Q: What does r2SCAN+rVV10 give for YClAt2 [R3m] (on the lattice of LaClAt2)?
A: The calculated VBM–CBM gap is 2.0 eV.

Q: What does DFT-PBEsol give for RhCo4 [I4/m]?
A: The V/N is 11 A^3/atom.

Task: estimate the DFT-r2SCAN result for Ti10Mn8FeNi [I4/mmm] (remark: doubtful: the cells may be in different spin or electronic states, so their differences needn't come from the stated change).
Answer: density of electronic states g(E) within roughly 0.4 eV on either side of the Fermi level 1.061 states/eV per atom

Task: estimate the PBEsol+DMFT result for Cr2GeN [P63/mmc].
Answer: largest local d moment surviving at long times in the paramagnet 2.056 μ_B and maximum short-time (τ = 0) d-shell moment 2.747 μ_B